{"formula": "ZrTiGe2O8", "sg": "Cm, no. 8", "case": "neutral H(i) center, 36-atom supercell", "xc": "r²SCAN+D3(BJ)", "net spin moment of the cell [μB]": 1, "largest spin moment on one atom [μB]": 0.560}
{"formula": "TiV27Co4", "sg": "I4/mmm", "xc": "DFT-r2SCAN", "lattice constant a [Å]": 8.338, "lattice constant c [Å]": 11.77}
{"formula": "MgCdSSe", "sg": "Pm", "case": "(010) surface, 6.2 Å film", "xc": "HSE12", "electron affinity [eV]": 3.27}
{"formula": "Zr3TiN4", "sg": "Cmmm, no. 65", "case": "neutral V(Zr) center (site 1 of 2), 32-atom supercell, referenced to the pure elements", "xc": "DFT-PBEsol", "formation energy [eV]": 2.91}